yttrium monochloride (#166), 2D sheet, 3 layers by LDA -> density of states within about 0.2 eV of the Fermi level 1.753 states/eV per atom